Computed values

Calculations on hexagonal Sr4Mg3Ga5 (No. 194) with r2SCAN+rVV10 yield a D_calc of 4.25 g cm⁻³, an energy relative to the most stable decomposition products of 108 meV atom⁻¹, a cohesive energy of the solid of 2.70 eV per atom and a N(E_F) of 0.36 per eV per atom.